{"formula": "Ba3LaTi4O12", "sg": "No. 155", "xc": "r2SCAN+DMFT at 600 K with no U on the anions, paramagnetic", "lowest plasmon energy (DMFT, best-conducting or mean polarization) [eV]": 1.02}